Calculations on Co on Ta's site in amorphous Ta2O5 with hybrid DFT (HSE06) (remark: this method missed its lab check; a learned potential made the glass; only 2 of 6 sites gave a value) yield a standard deviation of the site distribution of vertical levels for the -4 to -3 transition, referenced to the valence band top of 0.10 eV.
With r2SCAN+rVV10, we obtain for amorphous Hf85Ba15 oxide (remark: a learned potential made the glass; this method failed its lab check; its conductivities tend to be low) an Allen–Feldman κ at 600 K of 0.827 W/m-K.